Simulation summary

Crystal & Case & Functional & Remark & Vacuum level at the polarization's positive face minus that at its negative face [eV] \\
\hline
free-standing Hf0.5Zr0.5O2 slab (parent phase: polar orthorhombic Pca21, orientation: (100), cation layers: 6) & c-axis polarization, plane-by-plane Hf/Zr alternation, top and bottom each with 1 × (2 Cl in place of one O) per 26 Å² cell & PBEsol on r²SCAN+rVV10 geometries & not checked against measurements & -0.49 \\
free-standing ZrO2 slab (parent phase: polar orthorhombic Pca21, orientation: (001), cation layers: 3) & bare slab, polar direction along c & LDA on r²SCAN+rVV10 geometries & not checked against measurements; it may have no barrier to the lower form; only metastable & -2.06 \\